First-principles data

## Si0.5Ge0.5(100)-(2×1), with one Cl on each dimer atom, after adsorbing 1.6 O per nm², removal of one surface atom as GeO(g), 1.23 nm² cell
RPBE//r2SCAN+rVV10 results
remark: not checked against measurements; a rebuilt layer, which a real surface needn't reach; an upper bound; one random arrangement of the alloy
removal energy at the easiest site found, with any ligands taken from the surface: 2.84 eV

## initially clean Al(110) after adsorption of 13.3 I atoms per nm², removal of one surface atom as Al(g), simulation cell with a 0.90 nm² cross-section parallel to the surface
rev-vdW-DF2//r2SCAN+rVV10 results
remark: not checked against measurements; a rebuilt layer, which a real surface needn't reach; an upper bound
removal energy at the easiest site found, with any ligands taken from the surface: 2.31 eV

## Si(100)-p(2×2) + 10.2 H/nm², adsorbed on the bare buckled-dimer surface, removal of one surface atom as SiH4(g), simulation cell with a 1.18 nm² cross-section parallel to the surface
RPBE//r2SCAN+rVV10 results
remark: not checked against measurements; a rebuilt layer, which a real surface needn't reach; an upper bound
removal energy at the easiest site found, with any ligands taken from the surface: 2.85 eV

## hydroxylated β-Ga2O3(010), with 5.8 terminal OH and 5.8 bridging OH per nm², after replacing 8.7 OH per nm² by Br, removal of one surface atom as GaBr3(g), 1.37 nm² cell
rev-vdW-DF2//r2SCAN+rVV10 results
remark: not checked against measurements; a rebuilt layer, which a real surface needn't reach; an upper bound
removal energy at the easiest site found, with any ligands taken from the surface: 0.96 eV

## initially bare CoSi2(111), ending in a Si-Co-Si trilayer, after adsorbing 16.4 F per nm², removal of one surface atom as CoF3(g), simulation cell with a 1.10 nm² cross-section parallel to the surface
RPBE//r2SCAN+rVV10 results
remark: not checked against measurements; a rebuilt layer, which a real surface needn't reach; an upper bound; r2SCAN+rVV10's magnetism here may be an artefact
removal energy at the easiest site found, with any ligands taken from the surface: 4.50 eV

## AlN(10-10), with one OH on each top Al and one H on each top N, after adsorbing 1.1 HF per nm², removal of one surface atom as NH3(g), 0.93 nm² cell
HSE06//r2SCAN+rVV10 results
remark: not checked against measurements; a rebuilt layer, which a real surface needn't reach; an upper bound; the starting surface has a lower form
removal energy at the easiest site found, with any ligands taken from the surface: 0.38 eV

## initially clean Pt(110) after adsorption of 4.6 Cl atoms per nm², removal of one surface atom as PtCl2(g), simulation cell with a 0.87 nm² cross-section parallel to the surface
r2SCAN+rVV10 results
remark: not checked against measurements; an upper bound; its electronic state is in doubt; r2SCAN+rVV10's magnetism here may be an artefact
removal energy at the easiest site found, with any ligands taken from the surface: 5.31 eV

## initially bare InP(110), after adsorbing 4.1 HF per nm², removal of one surface atom as InF3(g), 1.47 nm² cell
r2SCAN+rVV10 results
remark: not checked against measurements; a rebuilt layer, which a real surface needn't reach; an upper bound
removal energy at the easiest site found, with any ligands taken from the surface: 4.59 eV

## monolayer MoS2 with 8.6 × 10¹⁴ cm⁻² of its sulfur atoms replaced by chlorine, removal of one surface atom as MoCl5(g), simulation cell with a 1.40 nm² cross-section parallel to the surface
r2SCAN+rVV10 results
remark: not checked against measurements; a rebuilt layer, which a real surface needn't reach; an upper bound
removal energy at the easiest site found, with any ligands taken from the surface: 9.09 eV

## hydroxylated α-Al2O3(0001), with 15.3 bridging OH per nm², after adsorbing 5.8 HF per nm², removal of one surface atom as AlF3(g), 1.37 nm² cell
rev-vdW-DF2//r2SCAN+rVV10 results
remark: not checked against measurements; a rebuilt layer, which a real surface needn't reach; an upper bound
removal energy at the easiest site found, with any ligands taken from the surface: 4.13 eV

## initially bare cubic TaN(100), after adsorbing 15.6 Cl per nm², removal of one surface atom as TaCl(g), 0.77 nm² cell
r2SCAN+rVV10 results
remark: not checked against measurements; a rebuilt layer, which a real surface needn't reach; an upper bound; r2SCAN+rVV10's magnetism here may be an artefact; the slab may be too thin; the starting surface has a lower form
removal energy at the easiest site found, with any ligands taken from the surface: 8.01 eV

## Ge(111), H-capped at every top Ge atom, with I in place of 7.2 H per nm², removal of one surface atom as GeI4(g), simulation cell with a 1.25 nm² cross-section parallel to the surface
r2SCAN+rVV10 results
remark: not checked against measurements; an upper bound
removal energy at the easiest site found, with any ligands taken from the surface: 4.99 eV

## initially clean Cu(111) after adsorption of 4.6 Cl atoms per nm², removal of one surface atom as CuCl(g), simulation cell with a 0.66 nm² cross-section parallel to the surface
rev-vdW-DF2//r2SCAN+rVV10 results
remark: not checked against measurements; an upper bound
removal energy at the easiest site found, with any ligands taken from the surface: 3.80 eV

## 6.0 HF/nm² adsorbed on hydroxylated monoclinic ZrO2(-111) with an initial bridging-OH coverage of 4.5 nm⁻², removal of one surface atom as ZrF4(g), simulation cell with a 1.33 nm² cross-section parallel to the surface
RPBE//r2SCAN+rVV10 results
remark: not checked against measurements; a rebuilt layer, which a real surface needn't reach; an upper bound
removal energy at the easiest site found, with any ligands taken from the surface: 2.08 eV

## hydroxylated low-quartz SiO2(0001) with 9.7 × 10^14 cm⁻² geminal silanols, after adsorbing 4.2 × 10^14 cm⁻² HF, removal of one surface atom as SiF4(g), simulation cell with a 1.44 nm² cross-section parallel to the surface
HSE06//r2SCAN+rVV10 results
remark: not checked against measurements; a rebuilt layer, which a real surface needn't reach; an upper bound
removal energy at the easiest site found, with any ligands taken from the surface: 3.09 eV

## β-Si3N4(0001) surface bearing 6.0 NH2 and 6.0 NH per nm², with 4.0 HF per nm² adsorbed, removal of one surface atom as NH3(g), simulation cell with a 1.50 nm² cross-section parallel to the surface
r2SCAN+rVV10 results
remark: not checked against measurements; an upper bound
removal energy at the easiest site found, with any ligands taken from the surface: 0.53 eV

## initially clean Mo(100) after adsorption of 1.3 N atoms per nm², removal of one surface atom as Mo(g), simulation cell with a 0.79 nm² cross-section parallel to the surface
r2SCAN+rVV10 results
remark: not checked against measurements; an upper bound; r2SCAN+rVV10's magnetism here may be an artefact
removal energy at the easiest site found, with any ligands taken from the surface: 6.36 eV

## TiN(111), with a full layer of O in the places of the next N, after adsorbing 6.5 Cl per nm², removal of one surface atom as TiCl3(g), simulation cell with a 0.93 nm² cross-section parallel to the surface
RPBE//r2SCAN+rVV10 results
remark: not checked against measurements; a rebuilt layer, which a real surface needn't reach; an upper bound
removal energy at the easiest site found, with any ligands taken from the surface: 0.76 eV

## hydroxylated wurtzite ZnO(0001), with 5.6 bridging OH per nm², after adsorbing 5.5 HCl per nm², removal of one surface atom as H2O(g), 1.08 nm² cell
HSE06//r2SCAN+rVV10 results
remark: not checked against measurements; a rebuilt layer, which a real surface needn't reach; an upper bound; the polar slab has an unscreened field
removal energy at the easiest site found, with any ligands taken from the surface: 0.84 eV

## hydroxylated anatase TiO2(001) with 4.7 × 10¹⁴ terminal OH cm⁻² and 6.2 × 10¹⁴ adsorbed HF cm⁻², removal of one surface atom as H2O(g), simulation cell with a 1.28 nm² cross-section parallel to the surface
rev-vdW-DF2//r2SCAN+rVV10 results
remark: not checked against measurements; a rebuilt layer, which a real surface needn't reach; an upper bound
removal energy at the easiest site found, with any ligands taken from the surface: 0.85 eV

## amorphous HfO2 with a starting OH coverage of 6.7 nm⁻² and an adsorbed HCl loading of 6.7 nm⁻², removal of one surface atom as H2O(g), simulation cell with a 1.20 nm² cross-section parallel to the surface
HSE06//r2SCAN+rVV10 results
remark: not checked against measurements; a rebuilt layer, which a real surface needn't reach; an upper bound; one patch of a glass that a learned potential made
removal energy at the easiest site found, with any ligands taken from the surface: 0.46 eV

## pristine GaN(10-10) after adsorption of 4.1 HCl/nm², removal of one surface atom as GaCl3(g), simulation cell with a 0.99 nm² cross-section parallel to the surface
rev-vdW-DF2//r2SCAN+rVV10 results
remark: not checked against measurements; an upper bound
removal energy at the easiest site found, with any ligands taken from the surface: 6.11 eV

## initially bare Ir(111), after adsorbing 7.9 Cl per nm², removal of one surface atom as IrCl3(g), 0.76 nm² cell
RPBE//r2SCAN+rVV10 results
remark: not checked against measurements; an upper bound
removal energy at the easiest site found, with any ligands taken from the surface: 3.74 eV

## initially bare Ru(0001), after adsorbing 4.0 O per nm², removal of one surface atom as Ru(g), 0.76 nm² cell
rev-vdW-DF2//r2SCAN+rVV10 results
remark: not checked against measurements; an upper bound
removal energy at the easiest site found, with any ligands taken from the surface: 9.08 eV